First-principles data

Task: estimate the PBEsol result for FePbGe (iron lead germanide) [Ima2].
Answer: mean atomic volume 17.4 Å3/atom